| Crystal | Method | Remark | Thermochemical threshold at 0 K [eV] |
|---|---|---|---|
| gas-phase dissociative electron attachment e⁻ + W(tBu)Cl5 → W(tBu)Cl4⁻ + Cl | r²SCAN-D4//ωB97X-D3(BJ) | not checked against measurements | -0.57 |